Simulation summary

* NbW3S8 in R-3m: GFN1-xTB (tight binding) density of states within about 0.4 eV of the Fermi energy 0.502 states/eV per atom
* Sr3MgP in Pm-3m, P-site As, 1 in every 8 substituted: r2SCAN+SOC density of states within about 0.4 eV of the Fermi energy 0.810 states/eV per atom
* NiB in C2/c, neutral antisite B on the Ni sublattice, 32-atom supercell, B-rich conditions: DFT-HSE06 (remark: doubtful: it includes the strain energy of another functional's geometry) formation energy 1.44 eV
* Pd2In3 in P-3m1, In-site Pb (6-fold site), doped with 11.1% lead: DFT-r2SCAN (remark: doubtful: the k-mesh, or the interpolation on it, may be too coarse) lattice parameter along the a axis 4.600 angstrom, lattice parameter c 5.563 angstrom
* A15 Mo3Ge in Pm-3n, Hf substituting for Mo, 1 in 24: DFT-r2SCAN density of states within about 0.4 eV of the Fermi energy 0.472 states/eV per atom
* MoWRe2S4Te4 in Cm: r2SCAN+SOC (remark: doubtful: it includes the strain energy of another functional's geometry) excess enthalpy over a mechanical mixture of Cm MoReS2Te2 and Cm WReS2Te2 0.217 meV per atom
* Ba2Ag6As5 in I4/mmm, neutral As vacancy defect (site 1 of 3), 26 atoms/cell: DFT-PBEsol density of states within about 0.4 eV of the Fermi energy 0.308 states/eV per atom
* Fe3PtNi4 in Pmmm, neutral Ni-on-Fe antisite (site 3 of 3), 32-atom cell: DFT-PBEsol mean outward displacement of first-shell atoms from the defect site -0.008 angstrom, largest host-atom relaxation distance 0.023 angstrom
* Y2InAlN4 in Pm: DFT-HSE06 calculated maximum bandgap in the neighbourhood of the Fermi energy 2.039 eV, calculated energy separation between the highest filled and lowest empty states 2.039 eV
* ZnS2C2O6F6 in R-3, sheet, 1 layer: DFT (LDA) mh* (harmonic average over directions) 2.342 m₀
* LiSnBr3 in P21/m, (010) surface, 8.6 Å film: MS-PBEl (remark: doubtful: it includes the strain energy of another functional's geometry) surface energy γ 0.04 J m-2
* Ba3MgO in Pm-3m, Mg-site Sn, 1 in every 8 substituted: DFT-r2SCAN substitution energy E_sub -2.18 eV
* HfRuPdGa in I-4m2, neutral interstitial H atom, 32 atoms/cell: DFT-r2SCAN density of states within about 0.4 eV of the Fermi energy 0.302 states/eV per atom
* YAuBi2 in P4/mmm, neutral antisite Y on the Bi sublattice, 32-atom supercell, referenced to the pure elements: DFT-HSE06 (remark: doubtful: it includes the strain energy of another functional's geometry) formation energy -1.78 eV
* FeIr4Zn in P4/mmm: MACE-MPA-0 (machine-learned potential) (remark: not the ground state) second-order elastic constant C44 108.5 GPa, isotropic Poisson ratio (VRH) 0.295, vL (polycrystal) 4.745 km s⁻¹, transverse wave speed cT in a polycrystalline solid 2.557 km s⁻¹, Debye temperature (elastic) 352.0 K
* CdZn7Te8 in P3m1, Zn-site Al (site 5 of 7), 1 in every 21 substituted: DFT-HSE06 calculated maximum bandgap in the neighbourhood of the Fermi energy 1.618 eV, calculated energy separation between the highest filled and lowest empty states 0.000 eV
* MgLa3O in Pm-3m, neutral O vacancy defect, 40 atoms/cell: DFT-HSE06 density of states within about 0.4 eV of the Fermi energy 0.760 states/eV per atom
* AgHg2InS4 in Cm: DFT-PBEsol (remark: without LO-TO splitting) maximum zone-center phonon frequency (no LO-TO splitting) 311 1/cm
* AgBC4N4 in P-43m, C-site Cl, 1 in every 12 substituted: r2SCAN+D3(BJ)-ATM net spin magnetisation per cell 1 μ_B, maximum spin magnetic moment on a single atom 0.616 μ_B
* SrCa3Rh in P-1: SCAN+rVV10 calculated bandgap energy 0.00 eV
* Fe2PtAu, (110) thin film, approx. thickness 8 Å, Ag instead of the outermost Au: DFT (LDA) work function φ 5.03 eV
* MgHg2Te3 in Cc, Te-site Sb (site 1 of 3), 1 in every 18 substituted: r2SCAN+D3(BJ) substitution energy E_sub 1.45 eV
* CaYRhGa(010) in Amm2, 6.0 Å thick film: HSE12s calculated bandgap energy 0.00 eV
* RhZn2Ga in P63/mmc: DFT-PBEsol volume 14.9 Å3/atom
* HfTiCrIr in I4/mmm: DFT-r2SCAN (remark: doubtful) density of states within about 0.4 eV of the Fermi energy 0.547 states/eV per atom, spin polarisation in the vicinity of the Fermi level -63.82 %, modulus of rigidity (Hill average) 84.34 GPa, E_VRH 217.3 GPa, maximum spin magnetic moment on a single atom 1.800 μ_B, excess enthalpy over a mechanical mixture of P4/mmm Hf2CrIr and P4/mmm Ti2CrIr 10.25 meV per atom
* Cs3YF6 in P-1, O substituting for F (site 1 of 3), 1 in 18: DD-r2SCANH (remark: doubtful) calculated maximum bandgap in the neighbourhood of the Fermi energy 7.780 eV
* Sc9ZrAl2 in P4/mmm, Al-site Cd, 1 in every 4 substituted: DFT-r2SCAN density of states within about 0.4 eV of the Fermi energy 1.248 states/eV per atom
* ZrNb2MoS8 in Imm2, neutral H interstitial, 24-atom cell: HSE06+D3(BJ) maximum spin magnetic moment on a single atom 0.564 μ_B
* CuHf2Bi3 in P-4m2, neutral Bi interstitial, 24-atom cell, from the pure elements: PET-OMat-S (machine-learned potential) formation energy 0.81 eV
* BeHgS2(110) in I-42d, 7.7 Å thick film: DFT-r2SCAN surface energy γ 0.40 J m-2
* Cr2Rh5 in C2/c: MACE-MPA-0 (machine-learned potential) formation energy per atom -0.09 eV atom⁻¹
* Au3Mg2Cu2 in I4mm: DFT-r2SCAN (remark: doubtful: the cell and its end members may not have kept one structure) excess enthalpy over a mechanical mixture of I4/mmm Au3Mg4 and I4/mmm Au3Cu4 -26.06 meV per atom